SevenNet-0 (machine-learned potential) predicts that Cs2PtF4Cl2 (space group I4/mmm, #139) (remark: without LO-TO splitting) has a highest zone-center phonon of 487 cm-1.

vdW-DF3-opt2 gives a (111)-oriented slab of TaRh3 (about 11 Å thick, with Pd for the outermost Rh) a density of states within about 0.2 eV of the Fermi level of 0.762 states/eV per atom.

DFT (PBEsol) gives the TiIn(1 0 0) surface (space group Pmma, #51) (9.7 Å film) a density of states within about 0.2 eV of the Fermi level of 1.514 states/eV per atom.

DFT-LDA gives the MgSbSe2I(1 0 0) surface (space group C2/m, #12) (19.8 Å film) a calculated band gap of 0.9 eV.